Ba2RhC2 (space group P-3m1) by r2SCAN -> incompressibility 62 GPa
ZrCuCd2 (space group I4/mmm) by r2SCAN -> incompressibility 99 GPa
monoclinic Sr2Ag3In (space group Cm, #8) by r2SCAN -> incompressibility 44 GPa
trigonal HfTaN (space group P3m1, #156) by r2SCAN -> incompressibility 245 GPa